Simulation summary

Crystal	System	Functional	Remark	Initial-state Ga 1s core-level binding energy shift relative to the Ga average in the defect-free film [eV]	Defect-induced initial-state shift in the Ga 1s binding energy of the same atom [eV]
amorphous InGaZnO_x (In/Ga/Zn molar ratio 1/1/2)	Ga atom (bonded to 6 O; 3.61 Å from the defect) at an O vacancy (charge +2; the missing O was bonded to 1 In, 1 Ga and 2 Zn; nearest metals Zn at 2.4 Å, In at 2.4 Å, Zn at 2.6 Å, Ga at 2.8 Å and Ga at 3.6 Å)	DFT (r2SCAN)	not checked against measurements; a learned potential made the glass; includes a lasting rearrangement of the glass; without the cell's charged background, about 0.2 eV higher per unit of positive charge; with the core hole its sign may differ	-0.30	0.45
amorphous In-Ga-Zn oxide (In:Ga:Zn = 2:3:1)	Ga atom (bonded to 4 O; 2.92 Å from the defect) at an O vacancy (charge 0; the missing O was bonded to 2 In and 1 Ga; nearest metals In at 2.2 Å, In at 2.3 Å, Ga at 2.9 Å, In at 3.0 Å and Zn at 3.4 Å)	DFT (r2SCAN)	not checked against measurements; a learned potential made the glass; it may ionize in a larger cell; with the core hole its sign may differ	0.22	0.24
amorphous In-Ga-Zn oxide (In:Ga:Zn = 4:2:3)	Ga atom (bonded to 4 O; 3.61 Å from the defect) at interstitial H (charge -1; as H on metal; nearest metals In at 1.8 Å, In at 2.2 Å, Zn at 2.4 Å, In at 2.5 Å and In at 3.1 Å)	DFT (r2SCAN)	not checked against measurements; a learned potential made the glass; usually not the lowest form at this charge; without the cell's charged background, about 0.2 eV higher per unit of positive charge; with the core hole its sign may differ	0.19	-0.04
amorphous Ga2O3	Ga atom (bonded to 5 O; 2.81 Å from the defect) at an O vacancy holding two H (charge +2; as one H on metal and a hydroxyl; the missing O was bonded to 3 Ga; nearest metals Ga at 1.8 Å, Ga at 1.9 Å, Ga at 2.4 Å, Ga at 3.1 Å and Ga at 3.5 Å)	DFT (r2SCAN)	not checked against measurements; a learned potential made the glass; without the cell's charged background, about 0.2 eV higher per unit of positive charge; with the core hole its sign may differ	-0.04	0.17
amorphous InGaZnO4	Ga atom (bonded to 5 O; 2.75 Å from the defect) at an O vacancy holding one H (charge -1; as H on metal; the missing O was bonded to 1 In, 1 Ga and 1 Zn; nearest metals In at 1.9 Å, Ga at 2.1 Å, Zn at 2.1 Å, Ga at 2.8 Å and Ga at 3.2 Å)	DFT (r2SCAN)	not checked against measurements; a learned potential made the glass; it may ionize in a larger cell; metals trap two of the electrons, and in HSE06 such forms are almost never as stable as charge +1; without the cell's charged background, about 0.2 eV higher per unit of positive charge; with the core hole its sign may differ	0.12	0.01
amorphous In-Ga oxide (In:Ga = 2:1)	Ga atom (bonded to 4 O; to 5 O without the defect; 3.54 Å from the defect) at an O vacancy (charge +2; the missing O was bonded to 2 In and 1 Ga; nearest metals Ga at 1.8 Å, In at 2.5 Å, In at 2.6 Å, In at 2.9 Å and In at 3.4 Å)	DFT (r2SCAN)	not checked against measurements; a learned potential made the glass; includes a lasting rearrangement of the glass; without the cell's charged background, about 0.2 eV higher per unit of positive charge; with the core hole its sign may differ	0.27	0.34
amorphous InGaZnO_x (In/Ga/Zn molar ratio 1/4/1)	Ga atom (bonded to 5 O; to 4 O without the defect; 3.17 Å from the defect) at an O vacancy holding two H (charge +2; as one H on metal and a hydroxyl; the missing O was bonded to 1 In and 2 Ga; nearest metals Ga at 1.6 Å, Ga at 2.0 Å, In at 2.6 Å, Ga at 3.2 Å and Ga at 3.3 Å)	DFT (r2SCAN)	not checked against measurements; a learned potential made the glass; without the cell's charged background, about 0.2 eV higher per unit of positive charge; with the core hole its sign may differ	0.06	0.07
a-InGaO (In:Ga = 1:5)	Ga atom (bonded to 4 O; 3.93 Å from the defect) at an O vacancy holding two H (charge 0; as two H on metals; the missing O was bonded to 3 Ga; nearest metals Ga at 2.0 Å, Ga at 2.0 Å, Ga at 2.5 Å, Ga at 3.2 Å and Ga at 3.6 Å)	DFT (r2SCAN)	not checked against measurements; a learned potential made the glass; with the core hole its sign may differ	0.01	-0.10
amorphous InGaZnO_x (In/Ga/Zn molar ratio 3/1/2)	Ga atom (bonded to 4 O; to 5 O without the defect; 2.81 Å from the defect) at interstitial H (charge +1; as a hydroxyl; nearest metals In at 2.6 Å, In at 2.6 Å, In at 2.7 Å, Ga at 2.8 Å and Ga at 2.9 Å)	DFT (r2SCAN)	not checked against measurements; a learned potential made the glass; without the cell's charged background, about 0.2 eV higher per unit of positive charge; with the core hole its sign may differ	0.41	0.01
a-InGaO (In:Ga = 1:1)	Ga atom (bonded to 5 O; 3.64 Å from the defect) at an O vacancy (charge +2; the missing O was bonded to 1 In and 2 Ga; nearest metals Ga at 2.3 Å, Ga at 2.3 Å, Ga at 2.6 Å, Ga at 2.8 Å and In at 3.1 Å)	DFT (r2SCAN)	not checked against measurements; a learned potential made the glass; without the cell's charged background, about 0.2 eV higher per unit of positive charge; with the core hole its sign may differ	0.15	0.25
amorphous InGaZnO_x (In/Ga/Zn molar ratio 2/2/1)	Ga atom (bonded to 4 O; 2.84 Å from the defect) at interstitial H (charge -1; as H on metal; nearest metals Ga at 1.8 Å, In at 1.9 Å, Ga at 2.8 Å, In at 3.1 Å and In at 3.3 Å)	DFT (r2SCAN)	not checked against measurements; a learned potential made the glass; usually not the lowest form at this charge; without the cell's charged background, about 0.2 eV higher per unit of positive charge; with the core hole its sign may differ	-0.26	-0.11
a-GaZnO (Ga:Zn = 2:1)	Ga atom (bonded to 4 O; 3.72 Å from the defect) at an O vacancy holding one H (charge +1; as H on metal; the missing O was bonded to 2 Ga and 1 Zn; nearest metals Ga at 1.8 Å, Zn at 2.2 Å, Ga at 2.8 Å, Ga at 3.1 Å and Ga at 3.3 Å)	DFT (r2SCAN)	not checked against measurements; a learned potential made the glass; without the cell's charged background, about 0.2 eV higher per unit of positive charge; with the core hole its sign may differ	-0.04	-0.26